Calculated properties

According to r²SCAN, Ir substituting for Al at the Σ3 (111)[1-10] symmetric tilt grain boundary in CsCl-type IrAl (one antisite atom per 0.62 nm²) (remark: not checked against measurements; the antisite atom relaxes over 1 Å off that site) has a segregation energy from a substitutional site in bulk IrAl (negative if bound) (most stable site) of -1.79 eV.